- monoclinic ORb2Se2Zn2 (C2/m): PBEsol ⟨ε_∞⟩ 4.916, direction-averaged n(0) 2.217
- Hf2As (I4/mmm): PBEsol ΔE_f -0.60 eV per atom
- W2Nb3C5 (P-6m2), on the lattice of W2Mo3C5: r2SCAN intrinsic resistivity at 300 K 31.3 μΩ·cm
- orthorhombic La-Pt-Zn-Ag compound La4Pt2Zn3Ag3 (Fmm2): r2SCAN density of states N(E) averaged over approximately E_F ± 0.4 eV 0.667 states/eV per atom
- tetragonal CaFH2Rb (P4/mmm), +1.6% [100] uniaxial strain, lateral dimensions fixed: PBEsol static dielectric constant κ 13.7
- RbK2ReO4 (I-4), -0.8% biaxial strain in the (001) plane: LC-ωPBE lowest q = 0 optical phonon frequency ν_opt (minus sign if imaginary) 71.70 cm⁻¹
- tetragonal gold silicide (Au3Si) (I4/mcm): PBEsol density of states N(E) averaged over approximately E_F ± 0.2 eV 0.448 states/eV per atom
- orthorhombic Hf-Ga-Zn compound HfGaZn (Imma): HISS density of states N(E) averaged over approximately E_F ± 0.2 eV 0.400 states/eV per atom
- monoclinic sodium hafnium zirconium nitride (NaHfZrN3) (C2/m): MACE-MPA-0 (machine-learned potential) bulk modulus B 126 GPa
- trigonal Co-Ag-Sn compound CoAgSn2 (P-3m1): TM (remark: doubtful: the cell isn't fully relaxed) density of states N(E) averaged over approximately E_F ± 0.2 eV 0.619 states/eV per atom, average v_F 5.570 10⁵ m/s
- tetragonal Rh-Pt-Al compound Rh2PtAl (P4/mmm): PET-OMat-S (machine-learned potential) G_VRH 74.83 GPa, Young's modulus (Voigt–Reuss–Hill average) 200.9 GPa, second-order elastic constant C11 273.6 GPa, second-order elastic constant C12 159.0 GPa, second-order elastic constant C13 197.7 GPa, second-order elastic constant C33 258.7 GPa
- hexagonal Sr-Pt-Zn compound SrPt2Zn3 (P6/mmm): PBEsol bulk modulus B 108 GPa